Computed values

According to r2SCAN on HSE06 geometries, S_{O}–Nb_{Hf} in monoclinic hafnium dioxide (charge 0, spin 1/2, on the O site with 3 Hf at a mean 2.08 Å, about C1 symmetry, nucleus: O with 1 Nb at 2.11 Å and 3 Hf at 2.15 to 2.24 Å, 2.11 Å from the atom with the most spin, the lower in isotropic coupling's size of 2 such) (remark: in a test radical the isotropic part was over 25% off the all-electron value) has an isotropic hyperfine parameter a for ¹⁷O of -2.66 MHz and an axial component of the ¹⁷O hyperfine tensor, (A∥ − A_iso)/2 of -3.00 MHz. According to r2SCAN with HSE06 band edges, the point defect Pb_{Ta} in LiNbO3-type lithium metatantalate (remark: a further charge may be stable; this method missed its lab check) has a lower end of the stable charge-state range of -3 e. According to PBEsol on rescaled r2SCAN geometries, a freestanding (10-10) thin film (t = 1.17 nm) of Ru (elemental ruthenium) (space group #194) (10 atomic layers, both faces Ru-terminated and cut 0.78 Å above the next layer, with 8.7 F atoms/nm² adsorbed in an ordered layer on the top face, 300 K, current along [1-210]) (remark: not checked against measurements; functionals differ widely on its moments) has a ballistic conductance per unit width at E − EF = -0.2 eV of 18.6 G₀/nm, a ballistic conductance per unit width at E − EF = -0.1 eV of 18.2 G₀/nm, a ballistic conductance per unit width at E − EF = +0.1 eV of 18.3 G₀/nm and a ballistic conductance per unit width at E − EF = +0.2 eV of 19.0 G₀/nm. According to LAK ΔSCF on r2SCAN geometries, a Zn atom (neighbours O at 1.96, 2.04, 2.08, 2.22 and 2.26 Å; nearest metal In at 2.99 Å; 1.74 Å from the defect) at an O vacancy (charge +2; the missing O was bonded to 2 In and 1 Zn; nearest metals Zn at 1.7 Å, In at 2.5 Å, In at 2.6 Å, In at 3.4 Å and In at 3.5 Å) in amorphous In-Ga-Zn oxide (In:Ga:Zn = 10:1:1) (remark: not checked against measurements; a learned potential made the glass; without the cell's charged background, about 0.2 eV higher per unit of positive charge) has a Zn 2p XPS binding energy shift vs. the mean over Zn atoms in the defect-free film of 0.67 eV. At the r2SCAN level, BAs (F-43m) with a substitutional tin concentration of 1.1×10²¹ cm⁻³ (3.12% of the boron sublattice) (periodic array of neutral dopants, at the undoped r2SCAN lattice, no spin-orbit coupling) (remark: the same calculation in HSE06 missed its lab check) shows a computed ΔEg (undoped host, same electron density, jellium background) of -0.010 eV, an electron effective mass from the plasma frequency (undoped host in jellium, same n) of 0.372 m0 and an unscreened ħω_p (undoped host, same electron count, jellium background) of 2.06 eV. According to r2SCAN on HSE06 geometries, Si_{Al}–Hf_{Al} in 2H-aluminium nitride (charge +1, spin 1/2, about C1 symmetry, nucleus: Si with 4 N at 1.73 to 1.78 Å, part of the defect, 3.25 Å from the atom with the most spin) (remark: sensitive to the k-mesh; the isotropic part lacks core polarization) has an isotropic ²⁹Si hyperfine parameter A_iso of -87.1 MHz and an axial spin-dipolar term b of the ²⁹Si A-tensor (A∥ = a_iso + 2b) of -3.10 MHz. At the B3LYP-D4/C-PCM with no outer waters level, [In(C₂HO₄)(H₂O)₅]²⁺(aq) (octahedral, singlet, ligand bound by 1 carboxyl O, protonated at carboxyl O; ligand, in any protonation state: oxalate) shows a d(In–O_carboxyl) of 2.144 Å, a shortest indium–water bond length of 2.194 Å and a longest In–water bond distance of 2.213 Å. According to r2SCAN with half a core hole, an O atom (neighbours In at 2.05 Å (which has 6 O), In at 2.14 Å (6 O), In at 2.24 Å (7 O), In at 2.57 Å (6 O)) in amorphous In₂O₃ (a-In₂O₃) (defect-free, quenched sample 6, 1 eV broadening, energy scale calibrated to ZnO's measured peak) (remark: not checked against measurements; a learned potential made the glass) has a σ_peak (O K-edge absorption, 1st of 3 peaks) of 1.26 Mb, an O K-edge XAS peak cross-section (peak 2 of 3) of 0.96 Mb and a σ_peak (O K-edge XAS, peak 3 of 3) of 0.93 Mb. At the ωB97M-V/C-PCM//B3LYP-D4 level, the aqueous cleavage of the Si-Si bond of Si(SiH3)(OH)2-SiH3 (a cluster model of silicon) by HF (no further explicit waters, etchant at 1 mol/L, direct path with no adduct) (remark: this method missed its lab check) shows a Gibbs energy of activation at 25 °C taken as the largest increase from the reactants or any preceding minimum of 154.5 kJ mol⁻¹ and a log10(k_Eyring/s⁻¹) per bond at 25 °C with 1 mol/L etchant of -14.3. At the r2SCAN on r2SCAN+rVV10 geometries level, a C atom (in C12H33N4Zr; bonded to 3 H and C; C-C 1.51 Å) of reacted Zr(NEtMe)4 (turned into C12H33N4Zr (with H from the slab, on O)) on β-Si3N4(0001) with 6.0 OH and 6.0 NH per nm² (coverage 0.67 per nm²) (remark: the surface is metastable, as it has a lower form; other products may be lower) shows a ground-state q_Bader(C) of 0.03 e, a final-state Bader charge of C, including the core-hole charge of -1.12 e and a screening electrons gained by the adsorbate with the core hole (Bader count, which overstates charge transfer) of 0.06. According to PBEsol on HSE06 geometries, F_{O}–F_{O} in bixbyite yttrium(III) oxide (charge +1, spin 1/2, about C1 symmetry, nucleus: F with 4 Y at 2.28 to 2.49 Å, part of the defect, 2.32 Å from the atom with the most spin) (remark: this charge is never the stable one; in a test radical the isotropic part was over 25% off the all-electron value) has a ¹⁹F isotropic hyperfine interaction A_iso of 220 MHz and an anisotropic ¹⁹F hyperfine constant b (A∥ = a + 2b) of 22.9 MHz. According to PBEsol, Pd at the Σ9 (111)/(-1-15)[1-10] ATGB of fcc Cu (one solute atom per 1.00 nm²) (remark: only its sign in r2SCAN was checked against measurements) has an effect of solute on work of separation, per solute atom, Rice-Wang (positive = cohesion-enhancing, negative = embrittling), ground-state solute site on either fracture surface of 0.04 eV. At the HSE06 level, Se-decorated O vacancy near the interface of amorphous SiO₂ on amorphous InGaZnO₄ (1.3 Å into the amorphous InGaZnO4 from interface 1) (remark: one site in one model; the glass itself may hold the carrier; includes a wider rearrangement of the stack; this method missed its lab check) shows a defect level (+2/0) above EV of a-InGaZnO₄ of 2.04 eV. According to ωB97M-V/C-PCM//B3LYP-D4, the transformation of HF plus AlCl₂(AsH₂)(H₂O) into AsH₃ plus AlFCl₂(H₂O) under aqueous conditions (undissociated molecules at 1 mol/L in pure water, no explicit solvent) (remark: checked against only a few measurements) has a ΔG_rxn at 25 °C of -131.0 kJ mol⁻¹. At the r2SCAN+rVV10 level, a free-standing (111) slab of polar orthorhombic (Pca21) Hf₀.₅Zr₀.₅O₂ with 6 cation layers (polar axis c, Hf and Zr in alternate planes, with 1 × (OH⁻ added on the positive face and H⁺ added on the negative face), doped with 2 La for Hf and 1 O vacancy per 45 Å² cell, dopants in the outermost cation layer at the polarization's negative face) (remark: this method missed its lab check; the doped film is only metastable with the dopants in the middle) shows a segregation energy E_seg relative to the centre of the film (negative if favourable) of -1.110 eV per La. According to HISS, an O-vacancy–2H complex near the interface of an orthorhombic Hf₀.₅Zr₀.₅O₂(100) layer on amorphous SiO₂ (5.7 Å into the amorphous SiO2 from interface 1) (remark: one site in one model; includes a wider rearrangement of the stack; the same calculation in HSE06 missed its lab check) has a defect charge transition energy (+2/0) above the valence band edge of orthorhombic Hf₀.₅Zr₀.₅O₂ of 4.06 eV.